We ran PBEsol on migration of Al atoms along the symmetric Σ7 [$\bar{1}$11] tilt grain boundary on the (321) plane in fcc Ir (remark: the same calculation in r2SCAN missed its lab check) and found that its migration energy of the Al–vacancy pair on Ir sites along [$\bar{1}$11] is 1.44 eV, its migration energy of the Al–vacancy pair on Ir sites along [1$\bar{4}$5] is 1.63 eV, its aluminum interstitial or interstitialcy migration barrier in the [$\bar{1}$11] direction is 2.47 eV and its aluminum interstitial or interstitialcy migration barrier in the [1$\bar{4}$5] direction is 2.85 eV.
When hexagonal SiC (4H, P6₃mc) containing 7.6×10²⁰ Mg atoms/cm³ in place of 1.56% of the Si atoms (neutral dopant in a periodic supercell, quasi-cubic site with 4 C neighbors, undoped r2SCAN lattice parameters, 3m site symmetry, without SOC) is calculated with LAK on r²SCAN geometries (remark: not checked against measurements), the calculated undoped band-gap energy E$_{g0}$ is 3.008 eV.
When B on N's site next to N on B's site in h-BN in P63/mmc (at the measured lattice, charge +1, spin 1/2, about Cs symmetry, nucleus: B with 3 N at 1.37 to 1.45 Å, 1.45 Å from the atom with the most spin) is calculated with DD-PBE0 on HSE06 geometries, the isotropic ¹¹B hyperfine coupling constant is -9.41 MHz, the A$_{dip}$(¹¹B) (A∥ = A$_{iso}$ + 2A_dip) is -1.64 MHz, the ¹¹B quadrupolar coupling constant C$_{Q}$ is 3.74 MHz and the Voronoi spin population of the atom is 0.017 electrons.
We ran r²SCAN+rVV10 on one Ar atom in amorphous-phase As$_{2}$Se$_{3}$ (at rest in the lowest-energy site of one cell, centered 2.79 Å from the nearest atom of the pristine glass, shortest contact Ar–Se 3.57 Å) (remark: a learned potential made the glass) and found that its Bader topological charge of Ar is -0.03 e, its maximum host-atom displacement is 2.74 angstrom, its energy cost of deforming the glass is 0.09 eV and its strain energy not recovered on removing the gas is 0.07 eV.
We ran ωB97M-V//r²SCAN+rVV10 on the ligand transfer F* + AlCl(CH3)2 → CH3* + AlFCl(CH3), which hands CH3 to a top In atom (originally bonded to 3 O and 3 F; already with 2 CH3 in place of as many F; already 2.7 Å from its original site) on surface-fluorinated bixbyite In$_{2}$O$_{3}$(111) (F coverage: 3.4 atoms/nm²) (lateral cell area of 1.78 nm²) (remark: not checked against measurements; other bonds change too) and found that its reaction energy ΔE = E(separated products) − E(separated reactants) is -0.16 eV, its reaction energy with products still adsorbed, relative to the separated reactants is -2.24 eV and its desorption energy of the volatile product is 2.09 eV.
When the $\mathrm{N_{Ge}}$–$\mathrm{V_{Ge}}$ complex in Ge-I (at the measured lattice, charge 0, spin 1/2, about Cs symmetry, nucleus: Ge with 4 Ge at 2.44 to 2.47 Å, 4.17 Å from the atom with the most spin, mean of 2 alike) is calculated with HSE06 (remark: probably depends on the cell's size; sensitive to the k-mesh), the Voronoi spin population of the atom is 0.038 electrons, the s-orbital spin population in the atom's PAW sphere is 0.003 electrons, the p contribution to the site's PAW-sphere spin magnetisation is 0.021 electrons and the integrated d spin density inside the atomic PAW sphere is 0.001 electrons.
When the $\mathrm{Al_{Ti}}$–$\mathrm{Ga_{Ti}}$ complex in rutile (TiO$_{2}$) (charge -1, spin 1/2, about C1 symmetry, nucleus: Ga with 6 O at 1.94 to 2.06 Å, part of the defect, 2.06 Å from the atom with the most spin) is calculated with HSE06 (remark: this charge is never the stable one; the isotropic part lacks core polarization), the smallest-magnitude principal value of the ⁶⁹Ga hyperfine tensor is -50.3 MHz, the gallium-69 hyperfine parameter along the principal axis of second-strongest coupling is -50.7 MHz and the ⁶⁹Ga principal hyperfine coupling constant (largest in magnitude) is -53.0 MHz.
We ran r²SCAN+rVV10//rev-vdW-DF2 on the reaction HCl* → Cl* + H* on Al-terminated RuAl(100) precovered with 5.6 Cl per nm² (1.07 nm² cell) (remark: the same calculation in rev-vdW-DF2 missed its lab check on clean surfaces' barriers; the search may have missed a lower arrangement of the layer; any barrier to entering the layer is left out) and found that its E$_{a}$,app (from the gas-phase reactant) is -0.43 eV.
We ran HSE06 (relaxed in HSE06) on low-density amorphous InGaZnO$_{4}$ (mass density 5.53 g/cm³) containing an O_i defect (site hosting a peroxo group at defect charge 0, one O having Zn and In neighbors at 1.96 and 2.13 Å respectively, its partner three In at 2.18, 2.24 and 2.33 Å) (remark: a learned potential made the glass; not checked against measurements, and a related check on crystals missed; one site in one model; includes a lasting rearrangement of the glass) and found that its effective Hubbard correlation energy U of the defect is -0.88 eV.
When a Zn atom (bonded to 4 O at 1.91 to 2.03 Å) in amorphous In-Ga-Zn oxide (In:Ga:Zn = 2:1:2) (defect-free, quenched sample 7) is calculated with r2SCAN (remark: such values missed their lab check; a learned potential made the glass), the zinc-67 quadrupolar coupling C_Q is 28.0 MHz and the quadrupole asymmetry parameter η is 0.75.
We ran LAK on r²SCAN geometries on a Zn atom (bonded to 3 O and 1 H; to 4 O without the defect; 1.76 Å from the defect) at an O vacancy with one H 3.9 Å away (charge -1; as H on metal; the missing O was bonded to 1 Ga and 3 Zn; the metals nearest to the vacant site are Zn at 1.5 Å, Zn at 1.6 Å, Zn at 1.8 Å, Zn at 2.0 Å and Zn at 3.3 Å) in amorphous Ga-Zn mixed oxide with a molar Ga-to-Zn ratio of 1:2 (remark: such values missed their lab check; a learned potential made the glass; metals trap two of the electrons, and in HSE06 such forms are almost never as stable as charge +1) and found that its zinc-67 quadrupolar coupling C_Q is -24.0 MHz.
We ran PBEsol ΔSCF on r²SCAN+rVV10 geometries on a surface Co atom (bonded to 9 Co, and to Ti of the adsorbate; 0.1 Å below the adsorbate-free surface's top heavy atom) beside the adsorbed product of the step TiCl4 → TiCl3* + Cl* on pristine cobalt (0001) substrate (adsorbed at an areal density of 1.19/nm²) (remark: its lab check passed, but had no case like this; the product may have lower forms; about the mean of a spin-split line) and found that its Co 2p3/2 relative binding energy (substrate line set to zero) is 0.18 eV.
We ran HSE06 on Ca on Y's site in cubic Y2O3 in Ia-3 (on the 8a site with 6 O neighbours at a mean 2.28 Å, with the pure elements as reservoirs) (remark: a hybrid suits this metal reservoir poorly; not checked against measurements) and found that its defect formation energy ΔH$_{D}$,q (q = +1, E$_{F}$ = E$_{V}$) is 3.80 eV.
When vacancy-assisted cadmium migration in MoC in P$\bar{6}$m2 (on the C sublattice, in a pair with one C vacancy) is calculated with r2SCAN (remark: not checked against measurements; an upper bound; activation energies built on it missed their lab check), the E$_{m}$ in the (001) plane is 2.62 eV, the upper limit on the migration energy for diffusion in all three dimensions is 4.34 eV and the maximum saddle-point energy of the dopant-moving jumps, with the lowest dopant–vacancy pair as zero is 1.60 eV.
We ran LAK on r²SCAN geometries on rhombohedral (R3m) InGaZnO$_{4}$ in which 4% of the Zn is replaced by Ge ([Ge] = 4.9×10²⁰ cm⁻³) (ordered uncharged dopants in a crystal with separate gallium and zinc layers, r2SCAN-optimized lattice of the undoped material, spin-orbit effects ignored) (remark: the same calculation in HSE06 missed its lab check) and found that its calculated energy gap change of the dopant-free host with an equal number of excess electrons in a homogeneous neutralizing background is 0.012 eV, its optical gap widening in a charged cell of the undoped host with as many extra electrons and a uniform positive background is 1.133 eV, its electron optical effective mass (undoped host, same electron concentration, jellium background) is 0.415 m0 and its unscreened ħω_p (undoped host, same electron count, jellium background) is 1.81 eV.
We ran harmonic transition-state theory on r²SCAN+rVV10//rev-vdW-DF2 on MoO$_{2}$Cl$_{2}$* → MoOCl$_{2}$* + O* on Mo(321) already carrying 16.2 × 10¹⁴ B adatoms/cm² (simulation cell of 1.11 nm² in the surface plane) (remark: the same calculation in rev-vdW-DF2 missed its lab check on clean surfaces' barriers; the search may have missed a lower arrangement of the layer; may be too fast, as any rise to the separated fragments isn't counted) and found that its log10 of the probability of reaction per surface impingement from the gas at 300 °C is 0.0.
When Al solute at the Ir(111)∥BLG coincidence-lattice interface (one solute atom per 0.83 nm², matched at 13:16 surface cells, rotated by 13.9°, graphene strained by -0.5% and -0.5%) is calculated with rev-vdW-DF2 (remark: not checked against measurements; an idealized interface, with no sites tried inside the graphene), the energy change on moving the solute from a substitutional site in bulk Ir to the most stable segregation site is -0.46 eV.
When an ordered monolayer of the thiol C18H38S (R-SH → RS* + H*, R = octadecyl, H* on a surface anion) on pristine α-Al$_{2}$O$_{3}$(1$\bar{1}$02) is calculated with r²SCAN+rVV10 on rev-vdW-DF2 geometries (remark: not checked against measurements; a small difference, which magnifies errors), the reaction energy per additional molecule as coverage goes from 2.74 to 4.11 nm⁻² (negative if favourable) is -3.6 eV.
When a free-standing (010) film of 6 cation layers cut from polar orthorhombic (Pca21) ZrO2 (polar axis c, 2×1 cell, bare, doped with 1 Ti for Zr per 54 Å² cell, dopants in the outermost cation layer) is calculated with PBEsol on r²SCAN+rVV10 geometries (remark: the same calculation in r2SCAN+rVV10 missed its lab check), the dopant segregation energy from the center of the film (negative when segregation is favored) is -0.559 eV per Ti.
We ran HSE06 on the $\mathrm{C_{N}}$–$\mathrm{N_{O}}$ complex in Si$_{2}$N$_{2}$O in Cmc2$_{1}$ (charge -1, spin 1/2, about C1 symmetry, nucleus: Si with 4 N at 1.62 to 1.77 Å, 4.38 Å from the atom with the most spin) and found that its Voronoi spin population of the atom is 0.009 electrons, its s-orbital spin population in the atom's PAW sphere is 0.003 electrons, its p contribution to the site's PAW-sphere spin magnetisation is 0.005 electrons and its integrated d spin density inside the atomic PAW sphere is 0.002 electrons.
We ran optB88-vdW//rev-vdW-DF2 on the elementary step Al(C$_{2}$H$_{5}$)$_{2}$Cl* → Al(C$_{2}$H$_{5}$)$_{2}$* + Cl* on the Al/Cu-terminated η2-CuAl(001) surface, with cell axes ordered b < c < a (remark: this method puts whole depositions too far uphill) and found that its ΔE$_{rxn}$ (species adsorbed separately) is 0.15 eV.
We ran r²SCAN+rVV10 on a shorted capacitor of wurtzite AlN (0001) between Pt(111) electrodes (8 cation planes thick, fcc Pt strained to fit the film, single domain, with 1/3 F added for each outermost cation at its top interface, polarized away from the top interface, at the interface that the polarization points away from) (remark: not checked against measurements; an interface reacted) and found that its areal density of contacts between nitrogen in the film and platinum in the electrode is 16.0 per nm², its length of the shortest contact between nitrogen in the film and platinum in the electrode is 1.96 angstrom, its average length of interfacial contacts between N atoms of the film and Pt atoms of the electrode is 2.02 angstrom, its areal density of contacts between aluminum in the film and platinum in the electrode is 4.0 per nm², its length of the shortest contact between aluminum in the film and platinum in the electrode is 2.96 angstrom and its average length of interfacial contacts between Al atoms of the film and Pt atoms of the electrode is 2.96 angstrom.
When an O atom (bonded to 3 Ga; 3.49 Å from the defect) (the higher in coupling of 2 such) at interstitial H (charge -1; as H on metal; nearest metals Ga at 1.7 Å, Ga at 1.9 Å, Ga at 2.8 Å, Ga at 3.2 Å and Ga at 3.3 Å) in Ga$_{2}$O$_{3}$ with an amorphous structure is calculated with HSE06 on r²SCAN geometries (remark: such values missed their lab check; a learned potential made the glass; usually not the lowest form at this charge), the ¹⁷O quadrupole coupling constant (C_Q) is 5.40 MHz.
When the band of the bend of OH bonded to Si (mixed with the motion of the slab's own bonds; Si-O stretch of OH bonded to Si; one mode per cell) at the reacting site before the step O-H* + SiMe3(OEt) → O-SiMe3* + EtOH on OH-terminated amorphous SiO$_{2}$ (4.1 OH nm⁻²) (lateral cell size 1.5 nm²) is calculated with rev-vdW-DF2 (remark: such values missed their lab check in r2SCAN+rVV10; one small patch, and a learned potential made the glass; less sure, as it couples to atoms that were held), the vibrational frequency in the harmonic approximation is 850 cm⁻¹.
When gallium-doped ZrO$_{2}$ in the polar Pca2_1 phase, Ga on 12.5% of cation sites with compensating V_O on 3.12% of O sites (in-plane cell vectors of the polar phase's (001) plane scaled by -2% biaxial strain, own orientation of lowest energy, one special quasi-random Zr$_{28}$Ga$_{4}$O$_{62}$ cell) is calculated with r²SCAN+rVV10, the Bader charge of Ga (average) is 2.00 e, the Bader charge of Zr (average) is 2.68 e and the Bader charge of O (average) is -1.34 e.
When Si–H bond cleavage by water, assisted by aqueous NH$_{3}$, in SiH$_{2}$(SiH$_{3}$)-H (a cluster model of Si) (3 additional explicit water molecules, 1 M etchant, associative mechanism) is calculated with r²SCAN-D4/SMD//B3LYP-D4 (remark: this method missed its lab check), the maximum Gibbs energy rise from the reactants or any minimum to a later transition state at 25 °C is 73.5 kJ/mol and the log10 of the pseudo-first-order Eyring rate constant per bond in s⁻¹ at 25 °C and 1 mol/L etchant is -0.1.
We ran r2SCAN on an In atom (with a share of the trapped electrons; neighbours O at 2.18, 2.20, 2.30 and 2.38 Å; nearest metal Ga at 2.70 Å; 1.98 Å from the defect) at an O vacancy (charge 0; the missing O was bonded to 1 In and 3 Ga; nearest metals Ga at 1.4 Å, In at 2.0 Å, Ga at 2.3 Å, Ga at 2.6 Å and Ga at 3.5 Å) in a-InGaZnO (In:Ga:Zn = 1:2:1) (remark: not checked against measurements; a learned potential made the glass; with the core hole its sign may differ) and found that its In 1s BE shift (initial state only) vs. mean In BE of the defect-free film is 0.40 eV and its initial-state In 1s core-level binding energy shift relative to the same atom in the defect-free structure is -0.06 eV.
We ran rev-vdW-DF2 on Al(CH3)F2 adsorbed on Al-terminated D023-ZrAl3(110) (remark: this method missed its lab check on binding energies) and found that its adsorption free energy in the harmonic approximation at 200 °C and 10 Pa is -0.65 eV, its adsorption free energy in the harmonic approximation at 300 °C and 10 Pa is -0.38 eV and its adsorption free energy in the harmonic approximation at 400 °C and 10 Pa is -0.12 eV.
We ran r²SCAN+rVV10 on the band of the bend of SiH bonded to three Si (2 modes per cell) at the reacting site after the step SiH3Cl(g) → SiH2Cl* + H* (at neighbouring atoms of two dimers in one row (bare Si and bare Ge)) on clean Si(001)-(2×1) surface (lateral cell size 2.4 nm²) (remark: the product may have lower forms) and found that its intensity-weighted average harmonic wavenumber is 624 cm⁻¹ and its harmonic frequency of the deuterated isotopologue (D replacing H) is 458 cm⁻¹.
When Re_3 on θ-TaN(0001) terminated by 1 ML NH at the next N sites (most stable structure located, not reacted with the substrate) is calculated with RPBE (remark: the same calculation in r2SCAN+rVV10 missed its lab check; a much lower form may have been missed; rests on an intact structure that is metastable against reacting with the surface; an idealized termination), the energy released per atom when isolated adatoms aggregate into the cluster (positive if exothermic) is 1.51 eV, the dissociation energy for loss of one atom as an isolated adatom is 2.54 eV, the formation energy per atom relative to the bulk metal is 3.26 eV and the energy released per atom on forming the adsorbed cluster from free gas-phase atoms (positive if exothermic) is 3.79 eV.
We ran r²SCAN molecular dynamics on the recoil ejection of Ga from the surface of bare GaAs(110) (kick 25° from the outward normal at a random open azimuth to the Ga atom, which has 3 Ga-As bonds to the surface and lies 0.66 Å below the highest atom, 1.35 nm² cell at 0 K) (remark: not checked against measurements; it probably has to squeeze past another atom) and found that its threshold recoil energy is 6.40 eV and its minimum recoil energy for ejection over the removal energy at frozen geometry is 1.11.
We ran BEEF-vdW on rev-vdW-DF2 geometries on an ordered monolayer of the phosphonic acid C4H11O3P (R-PO(OH)2 → RPO3* + H2, R = butyl) on bare NiAl(110) (3.46 molecules per nm², 2 per cell) (remark: not checked against measurements; the molecules pull a cation off the surface, and may etch it) and found that its energy change per molecule on reaction of the gas with the uncoated surface (negative if energy is released) is -2.80 eV.